Simulation summary

wurtzite AlN with Mg on 25% of the cation sites and Sn on 25% of the cation sites (stress-free, one quasi-random Al24Mg12Sn12N48 cell, uniform polarization reversal through the layered hexagonal structure) was studied in r²SCAN+rVV10, where its saddle-point volume per cation site equals 22.76 Å³, its c/a ratio at the transition state equals 1.273 and its calculated band gap E_g (at the transition state) equals 1.15 eV. Within r²SCAN+rVV10, polar orthorhombic (Pca21) Hf0.5Zr0.5O2 ((011) film, +3% biaxial strain, Hf16Zr16O64 SQS cell, homogeneous polarization switching with polar and spacer layers interchanged) is found to have a saddle-point volume per cation site of 35.27 Å³ and a calculated band gap E_g (at the transition state) of 4.91 eV. Ba,Nb-codoped polar orthorhombic HfO2 (Pca2₁) with 3.12% Ba and 6.25% Nb on the cation sites (zero pressure, single Hf29Nb2BaO64 SQS realization, lowest switching path found with all atoms free to move independently, 32 f.u.) was studied in r²SCAN+rVV10 (remark: the saddle is unconfirmed), where its saddle-point volume per cation site equals 33.87 Å³ and its calculated band gap E_g (at the transition state) equals 3.54 eV. Within r²SCAN+rVV10, tin-doped o-Hf0.5Zr0.5O2 (Pbcn), dopant content 6.25% of cation sites (polar-phase (001) in-plane lattice, ε_∥ = 0%, this phase in its lowest-energy epitaxial orientation, single quasirandom Hf15Zr15Sn2O64 supercell) is found to have an average volume per cation of 37.05 Å³ and a (σ_xx + σ_yy)/2 with z along the plane normal, tensile positive of 5.1 GPa.